First-principles data

formula; symmetry; case; functional; remark; result
Al₅P₄As; I4̄; biaxial ε_∥ = -3%, (001) plane; r²SCAN; -; "hole effective mass (harmonic mean over directions) 0.351 m₀; strain energy 17.09 meV atom⁻¹; mean in-plane stress (negative in compression) -4.431 GPa"
In₃Ga₃S₂Se₄; Cm; under uniaxial strain of -3% in the [100] direction; GLLB-SC; -; hole effective mass (harmonic mean over directions) 0.296 m₀
CdAl₄O₇; C2/c; under uniaxial strain of +1.2% in the [100] direction; r²SCAN; doubtful; hole effective mass (harmonic mean over directions) 1.598 m₀
KLiNb₂O₆; R3m; biaxial ε_∥ = -1.6%, (0001) plane; PBE; doubtful; hole effective mass (harmonic mean over directions) 2.224 m₀
CdZn₅O₆; Cm; -; PBE; -; hole effective mass (harmonic mean over directions) 0.310 m₀
Ba₂ZrPbO₆; P4/mmm; biaxial ε_∥ = +1.2%, (001) plane; PBEsol; doubtful; hole effective mass (harmonic mean over directions) 0.857 m₀
Rb₄Pd₃Ni₃S₈; C2; -; PBE; doubtful; hole effective mass (harmonic mean over directions) 3.390 m₀
Sr₂HfTiO₆; I4/m; -; PBE; doubtful; hole effective mass (harmonic mean over directions) 1.921 m₀
CaPbZr2O6; I-42m; -; PBEsol; -; hole effective mass (harmonic mean over directions) 1.220 m₀
Al₃P₂As; Imm2; -; AM05; -; hole effective mass (harmonic mean over directions) 0.310 m₀
KLiTa₂O₆; R3; -; PBE; -; hole effective mass (harmonic mean over directions) 1.616 m₀
Br₂Cl₃F₃; Cm; -; LDA; -; hole effective mass (harmonic mean over directions) 3.023 m₀